Q: What does r²SCAN give for MgZrZn (I4mm)?
A: The ratio of absorption cross-section to particle volume for a small sphere suspended in water at wavelengths of 400 to 700 nm is 14 μm²/μm³ and the ratio of absorption cross-section to particle volume for a small sphere suspended in water at wavelengths of 700 to 1350 nm is 5.1 μm²/μm³.

Task: estimate the r²SCAN+U result for NaMn2AsO6 (R3, No. 146).
Answer: per-atom electron population of the occupied Mn(3d) states 5.0, occupied Mn 3d band center relative to the valence band maximum -3.60 eV, per-atom electron population of the occupied As(4s) states 0.7, occupied As 4s band center relative to the valence band maximum -10.20 eV, per-atom electron population of the occupied As(4p) states 1.1 and occupied As 4p band center relative to the valence band maximum -6.42 eV